DFT results

A surface Ti atom (bonded to 7 Si, and to C of the adsorbate; 0.1 Å above the adsorbate-free surface's top heavy atom) beside intact adsorbed AlMe3 on bare C54-TiSi2(001) (coverage 0.64 per nm²) was studied in RPBE ΔSCF on r2SCAN+rVV10 geometries (remark: its lab check passed, but had no case like this; the thin slab distorts; the surface is metastable, as it has a lower form; a bond of the surface opens), where its core-level Ti 2p3/2 binding-energy shift (relative to the substrate's own line) equals 0.67 eV.
Within RPBE ΔSCF on r2SCAN+rVV10 geometries, a surface Ti atom (bonded to 5 N, and to C of the adsorbate; 0.1 Å above the adsorbate-free surface's top heavy atom) beside intact adsorbed W(CO)6 on clean TiN(100) surface (adsorption density 0.86 nm⁻²) (remark: its lab check passed, but had no case like this) is found to have a core-level Ti 2p3/2 binding-energy shift (relative to the substrate's own line) of -0.06 eV.